Calculations on tetragonal BaFeCm<sub>2</sub>S<sub>5</sub> (I4cm) with r2SCAN yield a site-projected magnetic moment of Fe of -3.18 μ_B and a μ<sub>Cm</sub> of 6.66 μ_B.

Calculations on trigonal AuBa<sub>6</sub>As (P-31c) with r2SCAN yield a site-projected magnetic moment of Au of -0.08 μ_B.

Calculations on monoclinic UCe<sub>2</sub>Na<sub>2</sub>S<sub>6</sub> (C2/m) with r2SCAN+rVV10 yield a site-projected magnetic moment of Ce of 0.98 μ_B and a site-projected magnetic moment of U of 1.92 μ_B.

Calculations on tetragonal RhKCs<sub>2</sub>OF<sub>5</sub> (I4mm) with r2SCAN yield a site-projected magnetic moment of Rh of 0.34 μ_B and a site-projected magnetic moment of O of 0.43 μ_B.

With r2SCAN+U, we obtain for monoclinic Fe<sub>2</sub>ZnBa<sub>2</sub>F<sub>14</sub> (Pc) a site-projected magnetic moment of Zn of -0.07 μ_B.

With r2SCAN+U, we obtain for monoclinic Mn<sub>3</sub>CoMgO<sub>8</sub> (Cm) a site-projected magnetic moment of Co of -2.59 μ_B.